Relaxed structures from a DFT study of interstitial Mn at the Lomer edge dislocation in Si (Fd-3m)

They can include metastable forms and reference structures, such as a clean host or a free molecule. Learned potentials proposed many of the starting structures, and made any amorphous part.

The defect in the dipole's cell (MnSi560, charge +2, net moment 4.8 μB), relaxed in r2SCAN:
561
Lattice="19.118 -19.3038 -1.9265 19.1181 19.3038 1.9234 0 0 15.3992" pbc="T T T"
Si 19.199 -17.249 -0.002
Si 21.215 -15.868 -0.003
Si 17.393 -15.839 -0.003
Si 15.896 -11.679 -0.003
Si 19.627 -11.74 -0.003
Si 23.46 -11.741 -0.005
Si 12.127 -11.554 -0.002
Si 25.444 -10.385 -0.018
Si 10.196 -10.289 -0.001
Si 14.053 -10.291 -0.002
Si 17.784 -10.317 -0.003
Si 21.549 -10.346 -0.005
Si 8.269 -6.472 0
Si 12.111 -6.471 -0.001
Si 15.823 -6.308 -0.002
Si 19.528 -6.192 -0.004
Si 23.394 -6.164 -0.007
Si 31.303 -6.051 -0.022
Si 27.324 -6.048 -0.021
Si 10.191 -5.237 0
Si 6.486 -5.022 0
Si 13.896 -5.021 -0.001
Si 17.578 -4.812 -0.003
Si 21.393 -4.801 -0.004
Si 25.279 -4.728 0.001
Si 33.347 -4.73 0
Si 29.314 -4.495 -0.021
Si 8.998 -1.245 -0.001
Si 11.379 -1.245 0
Si 5.408 -0.766 0
Si 14.97 -0.765 -0.002
Si 1.54 -0.71 -0.001
Si 18.844 -0.709 -0.002
Si 22.721 -0.663 -0.004
Si 35.906 -0.663 -0.006
Si 26.659 -0.528 -0.006
Si 31.972 -0.529 -0.007
Si 18.851 -18.592 1.923
Si 17.581 -14.484 1.923
Si 21.393 -14.499 1.922
Si 19.532 -13.106 1.922
Si 23.394 -13.14 1.922
Si 15.829 -12.99 1.923
Si 10.191 -9.01 1.924
Si 14.049 -9.008 1.923
Si 17.782 -8.982 1.922
Si 21.543 -8.958 1.922
Si 25.391 -8.977 1.922
Si 29.313 -8.934 1.922
Si 8.26 -7.746 1.925
Si 12.126 -7.745 1.924
Si 15.895 -7.62 1.923
Si 19.625 -7.558 1.922
Si 23.453 -7.559 1.922
Si 27.306 -7.529 1.92
Mn 29.316 -5.969 1.923
Si 10.189 -3.993 1.924
Si 6.579 -3.722 1.925
Si 13.798 -3.721 1.923
Si 17.383 -3.457 1.922
Si 21.213 -3.432 1.922
Si 25.159 -3.329 1.922
Si 33.467 -3.331 1.921
Si 29.313 -3.002 1.925
Si 8.501 -2.478 1.924
Si 11.878 -2.477 1.925
Si 4.983 -2.098 1.925
Si 15.397 -2.096 1.923
Si 19.196 -2.05 1.923
Si 23.053 -2.012 1.923
Si 35.574 -2.014 1.921
Si 27.041 -1.868 1.922
Si 31.588 -1.869 1.922
Si 7.936 1.892 1.924
Si 12.445 1.892 1.924
Si 3.937 2.02 1.924
Si 16.447 2.018 1.924
Si 20.307 2.052 1.923
Si 24.105 2.103 1.923
Si 34.525 2.106 1.921
Si 27.627 2.483 1.921
Si 31.005 2.484 1.922
Si 10.19 3.106 1.923
Si 6.042 3.34 1.923
Si 14.341 3.338 1.924
Si 18.291 3.433 1.924
Si 22.119 3.461 1.924
Si 25.705 3.726 1.923
Si 32.927 3.727 1.921
Si 29.316 3.998 1.922
Si 8.257 7.475 1.924
Si 12.13 7.474 1.925
Si 16.045 7.559 1.922
Si 19.879 7.56 1.924
Si 23.611 7.623 1.923
Si 27.379 7.749 1.922
Si 10.193 8.921 1.915
Si 14.061 8.916 1.909
Si 17.956 8.954 1.922
Si 21.722 8.984 1.924
Si 25.456 9.012 1.923
Si 23.677 12.994 1.923
Si 16.114 13.137 1.92
Si 19.976 13.108 1.923
Si 18.114 14.5 1.923
Si 21.926 14.488 1.923
Si 19.199 -17.25 3.848
Si 21.215 -15.868 3.848
Si 17.393 -15.839 3.848
Si 15.895 -11.679 3.847
Si 19.627 -11.74 3.848
Si 23.46 -11.742 3.849
Si 12.127 -11.554 3.848
Si 10.196 -10.289 3.849
Si 14.053 -10.291 3.848
Si 17.784 -10.317 3.848
Si 21.549 -10.346 3.849
Si 8.268 -6.472 3.849
Si 12.111 -6.471 3.849
Si 15.823 -6.308 3.848
Si 19.529 -6.192 3.847
Si 10.191 -5.237 3.85
Si 6.486 -5.022 3.85
Si 13.897 -5.021 3.849
Si 17.578 -4.812 3.848
Si 21.393 -4.801 3.848
Si 25.281 -4.728 3.843
Si 33.344 -4.731 3.842
Si 8.998 -1.245 3.849
Si 11.379 -1.245 3.85
Si 5.408 -0.766 3.85
Si 14.97 -0.765 3.848
Si 1.54 -0.71 3.849
Si 18.844 -0.709 3.848
Si 22.721 -0.663 3.849
Si 35.906 -0.664 3.847
Si 7.542 0.544 3.849
Si 12.838 0.543 3.849
Si 3.602 0.668 3.849
Si 16.782 0.667 3.849
Si 20.659 0.711 3.849
Si 34.105 0.776 3.848
Si 28.126 1.252 3.847
Si 30.507 1.252 3.847
Si 10.192 4.566 3.849
Si 6.167 4.737 3.849
Si 14.218 4.734 3.849
Si 18.112 4.802 3.849
Si 21.926 4.816 3.849
Si 25.609 5.026 3.848
Si 33.02 5.027 3.846
Si 29.315 5.242 3.847
Si 8.23 6.028 3.849
Si 12.154 6.027 3.849
Si 16.11 6.16 3.849
Si 19.975 6.194 3.85
Si 23.682 6.311 3.849
Si 27.395 6.476 3.848
Si 31.237 6.476 3.846
Si 14.117 10.323 3.85
Si 17.963 10.342 3.849
Si 21.723 10.319 3.849
Si 25.453 10.295 3.848
Si 16.054 11.741 3.849
Si 19.88 11.742 3.849
Si 23.61 11.682 3.848
Si 12.203 11.771 3.843
Si 22.116 15.843 3.848
Si 18.292 15.869 3.848
Si 20.308 17.252 3.848
Si 25.444 -10.386 3.862
Si 23.394 -6.164 3.851
Si 31.295 -6.05 3.861
Si 27.329 -6.047 3.863
Si 29.311 -4.488 3.87
Si 26.659 -0.528 3.851
Si 31.972 -0.529 3.85
Si 24.527 0.775 3.851
Si 18.849 -18.593 5.773
Si 17.581 -14.484 5.773
Si 21.392 -14.499 5.773
Si 19.532 -13.106 5.773
Si 23.393 -13.141 5.775
Si 15.829 -12.99 5.773
Si 10.191 -9.01 5.773
Si 14.049 -9.008 5.772
Si 17.783 -8.982 5.772
Si 21.549 -8.954 5.773
Si 25.443 -8.938 5.776
Si 29.312 -8.937 5.778
Si 8.26 -7.745 5.775
Si 12.127 -7.745 5.774
Si 15.895 -7.62 5.773
Si 19.627 -7.559 5.772
Si 23.467 -7.568 5.774
Si 27.378 -7.499 5.78
Si 10.189 -3.993 5.774
Si 6.579 -3.722 5.775
Si 13.798 -3.721 5.773
Si 17.382 -3.457 5.772
Si 21.212 -3.432 5.773
Si 25.16 -3.339 5.776
Si 33.467 -3.341 5.775
Si 29.316 -3.078 5.816
Si 8.501 -2.478 5.774
Si 11.878 -2.477 5.775
Si 4.983 -2.098 5.775
Si 15.397 -2.096 5.773
Si 19.196 -2.05 5.774
Si 23.055 -2.017 5.773
Si 35.572 -2.018 5.771
Si 27.048 -1.883 5.772
Si 31.583 -1.883 5.772
Si 7.936 1.892 5.774
Si 12.445 1.892 5.774
Si 3.937 2.02 5.774
Si 16.447 2.018 5.774
Si 20.307 2.052 5.774
Si 24.105 2.103 5.775
Si 34.525 2.105 5.773
Si 27.627 2.483 5.772
Si 31.005 2.483 5.772
Si 10.19 3.106 5.774
Si 6.042 3.34 5.774
Si 14.341 3.338 5.775
Si 18.291 3.433 5.775
Si 22.119 3.462 5.776
Si 25.706 3.726 5.773
Si 32.927 3.727 5.771
Si 29.316 3.998 5.772
Si 8.257 7.475 5.772
Si 12.13 7.474 5.773
Si 16.045 7.559 5.776
Si 19.879 7.56 5.775
Si 23.611 7.623 5.773
Si 27.379 7.75 5.772
Si 10.194 8.921 5.782
Si 14.061 8.915 5.79
Si 17.956 8.954 5.776
Si 21.722 8.984 5.774
Si 25.456 9.012 5.773
Si 23.677 12.994 5.773
Si 16.113 13.137 5.777
Si 19.975 13.108 5.774
Si 18.113 14.5 5.774
Si 21.925 14.488 5.773
Si 19.198 -17.25 7.697
Si 21.214 -15.868 7.698
Si 17.392 -15.84 7.697
Si 15.896 -11.678 7.697
Si 19.628 -11.739 7.697
Si 23.466 -11.736 7.697
Si 12.127 -11.553 7.697
Si 25.447 -10.376 7.699
Si 10.196 -10.289 7.699
Si 14.053 -10.291 7.698
Si 17.785 -10.317 7.697
Si 21.551 -10.345 7.697
Si 8.269 -6.472 7.699
Si 12.111 -6.471 7.698
Si 15.823 -6.308 7.697
Si 19.528 -6.192 7.697
Si 23.394 -6.166 7.698
Si 27.347 -6.036 7.698
Si 31.28 -6.037 7.697
Si 10.191 -5.237 7.699
Si 6.486 -5.022 7.7
Si 13.896 -5.021 7.699
Si 17.578 -4.812 7.697
Si 21.394 -4.804 7.697
Si 25.286 -4.74 7.698
Si 33.34 -4.742 7.697
Si 29.314 -4.582 7.708
Si 8.998 -1.245 7.699
Si 11.379 -1.245 7.7
Si 5.408 -0.766 7.699
Si 14.97 -0.765 7.698
Si 1.54 -0.71 7.699
Si 18.844 -0.709 7.698
Si 22.722 -0.665 7.698
Si 35.905 -0.666 7.697
Si 26.666 -0.537 7.701
Si 31.966 -0.537 7.701
Si 7.542 0.544 7.699
Si 12.838 0.543 7.699
Si 3.602 0.667 7.699
Si 16.782 0.667 7.699
Si 20.66 0.71 7.699
Si 24.531 0.769 7.698
Si 34.101 0.771 7.696
Si 28.126 1.25 7.696
Si 30.507 1.249 7.697
Si 10.192 4.566 7.699
Si 6.168 4.738 7.698
Si 14.217 4.736 7.699
Si 18.112 4.801 7.7
Si 21.926 4.816 7.7
Si 25.609 5.026 7.697
Si 33.019 5.027 7.696
Si 29.315 5.242 7.697
Si 8.231 6.031 7.7
Si 12.153 6.029 7.701
Si 16.111 6.159 7.703
Si 19.975 6.194 7.7
Si 23.682 6.311 7.699
Si 27.395 6.476 7.698
Si 31.237 6.476 7.696
Si 17.956 10.345 7.7
Si 21.721 10.32 7.699
Si 25.453 10.295 7.698
Si 14.064 10.363 7.703
Si 16.039 11.733 7.701
Si 19.877 11.741 7.699
Si 23.61 11.682 7.698
Si 12.128 11.803 7.706
Si 22.116 15.843 7.699
Si 18.293 15.868 7.7
Si 20.308 17.252 7.698
Si 18.849 -18.593 9.622
Si 17.581 -14.484 9.621
Si 21.393 -14.498 9.622
Si 19.532 -13.106 9.622
Si 23.394 -13.139 9.621
Si 15.829 -12.99 9.622
Si 10.191 -9.01 9.623
Si 14.049 -9.008 9.622
Si 17.783 -8.982 9.622
Si 21.55 -8.955 9.622
Si 25.445 -8.938 9.622
Si 29.312 -8.93 9.622
Si 8.26 -7.745 9.624
Si 12.127 -7.745 9.624
Si 15.895 -7.62 9.623
Si 19.627 -7.559 9.622
Si 23.468 -7.57 9.622
Si 27.373 -7.491 9.622
Si 10.189 -3.993 9.624
Si 6.579 -3.722 9.625
Si 13.798 -3.721 9.623
Si 17.382 -3.457 9.622
Si 21.213 -3.433 9.621
Si 25.163 -3.34 9.621
Si 33.465 -3.342 9.621
Si 29.315 -3.105 9.623
Si 8.501 -2.478 9.624
Si 11.878 -2.477 9.625
Si 4.983 -2.098 9.624
Si 15.397 -2.096 9.623
Si 19.197 -2.05 9.623
Si 23.057 -2.019 9.622
Si 35.57 -2.02 9.621
Si 27.058 -1.893 9.622
Si 31.572 -1.894 9.622
Si 7.936 1.893 9.624
Si 12.445 1.892 9.624
Si 3.937 2.02 9.624
Si 16.447 2.019 9.623
Si 20.308 2.051 9.623
Si 24.107 2.1 9.623
Si 34.523 2.103 9.621
Si 27.627 2.481 9.621
Si 31.005 2.482 9.621
Si 10.19 3.106 9.624
Si 6.042 3.341 9.623
Si 14.341 3.339 9.624
Si 18.292 3.432 9.625
Si 22.121 3.46 9.624
Si 25.706 3.725 9.622
Si 32.927 3.726 9.621
Si 29.316 3.996 9.621
Si 8.255 7.478 9.625
Si 12.131 7.477 9.625
Si 16.039 7.564 9.625
Si 19.877 7.561 9.624
Si 23.61 7.624 9.623
Si 27.379 7.75 9.622
Si 10.193 8.917 9.629
Si 14.058 8.926 9.626
Si 17.954 8.954 9.624
Si 21.721 8.984 9.624
Si 25.456 9.012 9.623
Si 23.677 12.994 9.623
Si 16.113 13.135 9.625
Si 19.975 13.108 9.624
Si 18.112 14.497 9.624
Si 21.926 14.488 9.623
Si 19.199 -17.249 11.546
Si 21.215 -15.868 11.546
Si 17.393 -15.839 11.546
Si 15.896 -11.678 11.547
Si 19.628 -11.739 11.546
Si 23.465 -11.736 11.546
Si 12.127 -11.554 11.547
Si 25.446 -10.376 11.544
Si 10.196 -10.289 11.548
Si 14.053 -10.291 11.547
Si 17.785 -10.317 11.547
Si 21.551 -10.346 11.546
Si 8.269 -6.472 11.549
Si 12.111 -6.471 11.548
Si 15.823 -6.308 11.547
Si 19.528 -6.192 11.546
Si 23.394 -6.166 11.545
Si 27.347 -6.036 11.545
Si 31.28 -6.038 11.544
Si 10.191 -5.237 11.549
Si 6.486 -5.022 11.549
Si 13.896 -5.021 11.548
Si 17.578 -4.812 11.547
Si 21.394 -4.804 11.546
Si 25.286 -4.74 11.546
Si 33.34 -4.742 11.546
Si 29.314 -4.583 11.539
Si 8.998 -1.245 11.549
Si 11.379 -1.245 11.549
Si 5.408 -0.766 11.549
Si 14.97 -0.765 11.548
Si 1.54 -0.71 11.548
Si 18.844 -0.708 11.547
Si 22.722 -0.665 11.546
Si 35.905 -0.666 11.544
Si 26.666 -0.538 11.543
Si 31.965 -0.538 11.543
Si 7.542 0.544 11.549
Si 12.838 0.543 11.549
Si 3.602 0.668 11.549
Si 16.782 0.667 11.549
Si 20.66 0.71 11.548
Si 24.531 0.769 11.548
Si 34.101 0.77 11.546
Si 28.126 1.249 11.546
Si 30.507 1.249 11.546
Si 10.192 4.567 11.548
Si 6.167 4.738 11.548
Si 14.217 4.736 11.549
Si 18.111 4.803 11.549
Si 21.926 4.816 11.548
Si 25.609 5.026 11.547
Si 33.019 5.027 11.545
Si 29.315 5.242 11.545
Si 8.23 6.029 11.548
Si 12.154 6.028 11.548
Si 16.11 6.162 11.549
Si 19.975 6.194 11.548
Si 23.682 6.312 11.548
Si 27.395 6.476 11.547
Si 31.237 6.476 11.546
Si 17.956 10.345 11.549
Si 21.721 10.32 11.548
Si 25.453 10.295 11.548
Si 14.061 10.364 11.548
Si 16.038 11.731 11.548
Si 19.877 11.741 11.548
Si 23.61 11.682 11.548
Si 12.134 11.812 11.547
Si 22.116 15.843 11.548
Si 18.292 15.868 11.548
Si 20.308 17.251 11.547
Si 29.316 -3.081 13.433
Si 18.851 -18.591 13.472
Si 17.581 -14.484 13.471
Si 21.392 -14.499 13.471
Si 19.532 -13.106 13.471
Si 23.393 -13.141 13.468
Si 15.829 -12.99 13.472
Si 10.191 -9.01 13.473
Si 14.049 -9.008 13.472
Si 17.783 -8.982 13.471
Si 21.549 -8.954 13.47
Si 25.443 -8.939 13.467
Si 29.312 -8.937 13.465
Si 8.26 -7.746 13.474
Si 12.127 -7.745 13.474
Si 15.895 -7.62 13.472
Si 19.627 -7.559 13.471
Si 23.468 -7.568 13.469
Si 27.378 -7.5 13.462
Si 10.189 -3.993 13.474
Si 6.579 -3.722 13.474
Si 13.798 -3.721 13.473
Si 17.382 -3.457 13.471
Si 21.212 -3.432 13.47
Si 25.16 -3.338 13.467
Si 33.468 -3.341 13.467
Si 8.501 -2.477 13.474
Si 11.878 -2.477 13.474
Si 4.984 -2.098 13.474
Si 15.397 -2.096 13.473
Si 19.196 -2.05 13.472
Si 23.055 -2.017 13.471
Si 35.573 -2.018 13.47
Si 27.048 -1.884 13.472
Si 31.582 -1.884 13.472
Si 7.936 1.893 13.473
Si 12.445 1.892 13.474
Si 3.937 2.02 13.474
Si 16.447 2.019 13.473
Si 20.307 2.052 13.472
Si 24.105 2.103 13.47
Si 34.525 2.105 13.468
Si 27.627 2.483 13.47
Si 31.005 2.483 13.47
Si 10.19 3.106 13.473
Si 6.042 3.341 13.473
Si 14.341 3.339 13.474
Si 18.292 3.432 13.473
Si 22.119 3.461 13.473
Si 25.706 3.726 13.472
Si 32.927 3.727 13.47
Si 29.316 3.998 13.47
Si 8.255 7.478 13.472
Si 12.132 7.477 13.472
Si 16.039 7.564 13.473
Si 19.878 7.561 13.473
Si 23.61 7.623 13.472
Si 27.379 7.75 13.471
Si 10.193 8.917 13.468
Si 14.058 8.925 13.47
Si 17.954 8.954 13.473
Si 21.722 8.984 13.473
Si 25.456 9.012 13.473
Si 23.678 12.994 13.473
Si 16.113 13.135 13.472
Si 19.975 13.108 13.473
Si 18.113 14.497 13.473
Si 21.926 14.488 13.473
Si 7.542 0.544 15.398
Si 12.838 0.543 15.398
Si 3.602 0.668 15.399
Si 16.782 0.667 15.398
Si 20.659 0.711 15.398
Si 24.527 0.775 15.396
Si 34.105 0.776 15.394
Si 28.126 1.252 15.395
Si 30.507 1.252 15.396
Si 10.192 4.567 15.398
Si 6.168 4.738 15.398
Si 14.217 4.736 15.399
Si 18.112 4.802 15.398
Si 21.927 4.816 15.398
Si 25.609 5.026 15.397
Si 33.019 5.027 15.395
Si 29.315 5.242 15.395
Si 8.231 6.03 15.396
Si 12.153 6.029 15.396
Si 16.111 6.16 15.395
Si 19.975 6.193 15.398
Si 23.682 6.312 15.398
Si 27.395 6.476 15.397
Si 31.237 6.476 15.396
Si 17.957 10.345 15.398
Si 21.721 10.319 15.398
Si 25.453 10.295 15.397
Si 14.064 10.363 15.393
Si 16.039 11.732 15.396
Si 19.878 11.741 15.397
Si 23.61 11.682 15.398
Si 12.13 11.802 15.388
Si 22.116 15.843 15.398
Si 18.293 15.868 15.396
Si 20.308 17.252 15.397
